Calculated properties

When a magnesium–vacancy defect pair (Mg(Cu)–V(Cu)) in red copper oxide [Pn-3m] (net charge 0 e) is calculated with r2SCAN (remark: such values missed their lab check), the initial-state O 1s core-level shift (CLS) in binding energy vs. pristine bulk, mean over 4 atoms 2.0 Å from the defect centre is -0.46 eV.

We ran r2SCAN on Zn2SnO4 (P4122) with 12.5% of the Zn sites occupied by Ti (3.1×10²¹ cm⁻³) (periodically repeated neutral dopants, site with 6 O neighbors, r2SCAN lattice constants of the pristine host, no SOC) (remark: the same calculation in HSE06 missed its lab check) and found that its theoretical Eg(charged) − Eg(neutral) for the undoped host with as many extra electrons in jellium is -0.042 eV, its absorption-edge upshift ΔE (undoped host + jellium, same electron concentration n) is 1.892 eV, its Drude effective mass of the pure host with as many conduction electrons on a homogeneous positive background is 0.585 m_0 and its unscreened ωp of the jellium-compensated pristine host at equal electron concentration is 2.70 eV.

When the reaction TiCl4 → TiCl3* + Cl* (dissociative adsorption) on Ru(0001) clean surface (surface cell area 1.01 nm²) is calculated with r2SCAN+rVV10 (remark: this method missed its lab check on barriers; a higher saddle may lie on the way; other bonds change too; the saddle covers only a later part of the step; the saddle covers only part of the step), the reverse barrier is 0.16 eV.

We ran ωB97M-V/SMD//B3LYP-D4 on breaking of the Hf-O bond of Hf(OSiH3)2(OH)-OSiH3 by water in aqueous solution (a model cluster for hafnium silicate) (extra explicit H2O: 3, medium: pure water, reaction: hydrolysis) (remark: this method missed its lab check; includes the metal's uptake of water; the metal may hold too few waters; forms with a further bridge, which can be much lower, were left out) and found that its electronic energy of the reactant complex relative to the isolated reactants is -109.3 kJ/mol, its ΔE_elec(TS, Hf–O cleavage) vs. separated reactants is -52.6 kJ/mol and its electronic energy of the product complex relative to the isolated reactants is -76.0 kJ/mol.

We ran r2SCAN on AlSb (F-43m) with Mg on 1.56% of the Al sites (2.7×10²⁰ cm⁻³) (periodic array of neutral dopants, at the undoped r2SCAN+rVV10 lattice) (remark: the same calculation in HSE06 missed its lab check) and found that its SOC-induced change in optical effective mass (undoped host, rigid bands, same hole concentration) is 19 %.

When the protonolysis reaction MoO2(OH)Cl(g) + H2O(g) → MoO2(OH)2(g) + HCl(g) is calculated with transition-state theory with Eckart tunneling on ωB97M-V//ωB97X-D3(BJ) (remark: this method missed its lab check on rates), the common logarithm of the high-pressure limiting rate coefficient in cm³ molecule⁻¹ s⁻¹ at 100 °C is -20.0, the common logarithm of the high-pressure limiting rate coefficient in cm³ molecule⁻¹ s⁻¹ at 200 °C is -18.7, the common logarithm of the high-pressure limiting rate coefficient in cm³ molecule⁻¹ s⁻¹ at 300 °C is -17.8 and the common logarithm of the high-pressure limiting rate coefficient in cm³ molecule⁻¹ s⁻¹ at 400 °C is -17.1.

When a single Pt adatom on W(110), with half a layer of O in threefold hollows (2×1) (unreacted with the surface) is calculated with RPBE (remark: the same calculation in r2SCAN+rVV10 missed its lab check), the Eb = E_slab + E_atom − E_slab+atom is 4.71 eV.

When gaseous Ru(NH2)3Cl is calculated with ωB97X-D3(BJ), the dipole moment is 4.42 D.

We ran LDA on polar orthorhombic (Pca21) HfO2 with La on 3.12% of the cation sites, Y on 3.12% of the cation sites and compensating vacancies on 1.56% of the O sites (stress-free, one quasi-random Hf30LaYO63 cell, single domain, axis 1 the long one and 3 along the polarization as counted from fluorite) (remark: not checked against measurements) and found that its elastic constant C44 is 91 GPa, its elastic constant C55 is 92 GPa and its elastic constant C66 is 127 GPa.

When a sulfur–vacancy defect pair (S(N)–V(N)) in wurtzite gallium mononitride (ground-state configuration in each charge state) is calculated with HSE06 (remark: its two charges lie on unlike sites or axes; not checked against measurements), the donor level (0/+1) above Ev is 2.57 eV, the dε(+1/0)/dP, referenced to the VBM is 0 meV/GPa and the pressure coefficient of the energy separation from the (+1/0) level up to the CBM is 38 meV/GPa.

We ran RPBE at r2SCAN's lattice on B on Si's site next to a vacancy of C in 4H-SiC [P63mc] (4H polytype, charge 0, Cs symmetry, local vibrational mode: the 2nd highest of 2, mostly of atoms other than the defect's B, in a phonon gap) (remark: its lab check passed, but had no case like this) and found that its wave number within the harmonic approximation is 701 cm-1.

We ran r2SCAN on P on O's site in wurtzite ZnO [P63mc] (net spin 1 μB at charge +4 and 0 μB at charge +3) (remark: it has rearranged away from the named sites; one charge is never the lowest (negative U); the same atoms are lower as another defect; an unsure charge correction; one charge would lose its carrier to a band) and found that its configuration coordinate displacement ΔQ for the +4/+3 transition is 9.96 amu^½ Å and its largest single-atom relaxation between charge states +4 and +3 is 1.05 Å.

When Sn on Hf's site next to Y on Hf's site in monoclinic HfO2 [P21/c] (charge 0, spin 1/2, about C1 symmetry) is calculated with r2SCAN on HSE06 geometries, the total spin population on the Hf atoms is -0.02 electrons, the total spin population on the O atoms is 1.02 electrons, the total spin population on the Sn atoms is -0.01 electrons and the total spin population on the Y atoms is 0.01 electrons.

We ran LAK on r2SCAN geometries on a Ga atom (bonded to 4 O; 3.40 Å from the defect) at interstitial H (charge -1; as H on metal; nearest metals Ga at 1.6 Å, Zn at 1.8 Å, Zn at 3.0 Å, Ga at 3.4 Å and Ga at 3.4 Å) in amorphous Ga-Zn-O with Ga:Zn = 2:1 (remark: such values missed their lab check; a learned potential made the glass; usually not the lowest form at this charge; the sign means little, as η is near 1) and found that its ⁷¹Ga quadrupole coupling constant (C_Q) is 19.4 MHz.

When interstitial Ti in Al7BN8 [Cm] (an ordered alloy) is calculated with HSE06 (remark: the guest may have taken a host atom's site), the nearest-neighbour Ti–N distance, charge state +2 is 1.94 Å and the nearest-neighbour Ti–N distance, charge state +1 is 2.06 Å.

We ran r2SCAN+rVV10 on SiH2I2 adsorbed on α-cristobalite SiO2(101) with 4.9 F per nm² (coverage 0.61 per nm², intact) (remark: not checked against measurements) and found that its adsorption energy (negative if bound) is -0.46 eV.